- ScAlN$_2$ (P3m1, #156): PBEsol (remark: without LO-TO splitting) highest phonon wavenumber at q = 0 (without LO–TO splitting) 662 cm^-1
- InAg7S4 (C2/m): LDA (remark: without LO-TO splitting) highest phonon wavenumber at q = 0 (without LO–TO splitting) 406 cm^-1